At the DFT-r2SCAN level, PbCu6 (space group R-3m, no. 166) shows a ΔHf of 0.16 eV/atom.

At the DFT-r2SCAN level, Pb2AlNbO6 (space group Fm-3m) (+1.2% uniaxial strain along [110]) shows a direction-averaged hole mass mh (harmonic mean) of 0.444 mₑ, a strain energy of 1.313 meV per atom and a longitudinal stress in uniaxial tension (+) or compression (−) of 3.074 GPa.

According to SCAN, Sc4PbBaO8 (space group F-43m, no. 216) (remark: doubtful: it includes the strain energy of another functional's geometry) has a ΔHf of -3.33 eV/atom.

At the DFT-PBEsol level, NiMnBa2As2N (space group P1, no. 1) (120-degree spiral spin configuration) shows a calculated Eg of 0.00 eV.